First-principles data

- Hg2Tb (P6/mmm, no. 191): r2SCAN+D4 G-modulus 36 GPa, modulus of elasticity in tension 94 GPa
- β-As2Ni: DFT (r2SCAN) G-modulus 66 GPa, modulus of elasticity in tension 169 GPa
- CoMoTi4 (Cmmm, no. 65): DFT (r2SCAN) G-modulus 60 GPa, modulus of elasticity in tension 157 GPa
- Al6FeRh5 (Immm, no. 71): DFT (r2SCAN) G-modulus 126 GPa, modulus of elasticity in tension 313 GPa
- C2NbTa (R-3m, no. 166): DFT (r2SCAN) G-modulus 224 GPa, modulus of elasticity in tension 547 GPa
- IrO16Si7 (C2, no. 5): DFT (r2SCAN) G-modulus 32 GPa, modulus of elasticity in tension 71 GPa
- AgBi24Sb7Se48 (Cm): r2SCAN+rVV10 G-modulus 9 GPa, modulus of elasticity in tension 24 GPa
- Zr3NiN (Cmcm): DFT (r2SCAN) G-modulus 85 GPa, modulus of elasticity in tension 217 GPa